| crystal | system | functional | result |
|---|---|---|---|
| gaseous YCl2(NiPr2) | - | PBE0-D3(BJ) | interatomic distance between the central yttrium atom and the chlorine atom of the ligand 2.479 Å; interatomic distance between the central yttrium atom and the nitrogen atom of the ligand 2.109 Å; IAO atomic charge at the Y centre 1.26 e; Q_Bader of the central Y 2.12 e |
| prereaction adduct in the vapor-phase silylation YCl3 + Si2H6 → Y(SiH3)Cl2 + SiH3Cl | singlet state | ωB97X-D3(BJ) | Y-Cl internuclear distance for the bond broken in going from reactants to products 2.46 Å; Mayer bond order (MBO) of the Y–Cl bond cleaved during the reaction 0.93; distance between the two Si atoms of the breaking bond 2.33 Å; breaking Si–Si bond order from Mayer analysis 0.91; separation of the yttrium and silicon atoms between which the reaction forms a bond 3.31 Å; Mayer bond order of the Y–Si bond formed in the reaction 0.13 |